Computed values

SnPb2MgS4 (No. 12)
functional: HSE
average distance between S and its 6 nearest neighbours: 2.885 Å

Zr8TeSe2S (No. 10), superlattice with 2/2 periodicity
functional: r²SCAN
remark: doubtful: the cells may differ in a second way, such as a distortion that only some of them made, so their differences needn't come from the stated change
average distance between S and its 6 nearest neighbours: 2.695 Å
average distance between Te and its 6 nearest neighbours: 2.896 Å

CaCe3Se2S2 (Pmm2), 2 + 2 superlattice
functional: GGA-PBEsol
average distance between S and its 6 nearest neighbours: 2.848 Å